Formula	Space group	Case	Method	Remark	Result	lab value
ordered AlSe0.5S0.5	P2_1/m	-	MS-PBEl	doubtful	average electron effective mass 0.46 m₀	-
F6 Pd1 Zr1	R-3	pressurized to 3 GPa	PBEsol+DMFT	-	largest paramagnetic-state d-shell local moment at long times 1.842 μ_B; maximum instantaneous local moment of a d shell 1.882 μ_B	-
FeGa4	P4/mmm	-	MS1	-	net magnetization 0.39 μ_B/atom	-
Ba2 La1 O6 Sb1	R-3	-1.5% biaxial strain in (0001), no Poisson relaxation	LDA	-	average electron effective mass 0.62 m₀	-
CsRbCd2Bi2	P4mm	-	vdW-DF3-opt1	-	density of states within about 0.2 eV of the Fermi energy 0.135 states/eV per atom	-
As2 Cr1 Ga2	Ibam	same cell size and shape as CrGa2Sb2	r²SCAN	-	density of states within about 0.2 eV of the Fermi energy 0.358 states/eV per atom; spin polarization ratio near the Fermi energy 35.84 %; largest atomic spin magnetic moment 3.216 μ_B	-
niobium pentoxide	Pmma	ε_biax = +2% in the (001) plane	r²SCAN	-	lattice parameter a 7.513 Å; lattice parameter b 3.915 Å; lattice constant c 6.113 Å; density 4.910 g cm⁻³; ⟨dNN⟩ 1.948 Å; shortest center-to-vertex distance in the O coordination polyhedron 1.911 Å	unstrained Nb2O5 (phase not stated): density 4.568 g/cm³ (single crystal, specific gravity, crystals from hydrosulphate fusion)
C1 Si3 Sn6	I-4m2	-	HSE06	-	computed electronic band gap 0.00 eV	-